DFT results

compound & system & method & remark & isotropic In-115 hyperfine coupling of the atom with the most spin (charge state 0) [MHz] \\
\hline
As vacancy with added NH near the interface of Al2O3 on cation-terminated In0.5Ga0.5As(001) & 2.0 Å into the In₀.₅Ga₀.₅As from interface 1, its upper cation-terminated (001) face against Al₂O₃ & HSE06 & one site in one model; this method missed its lab check & 6664.3 \\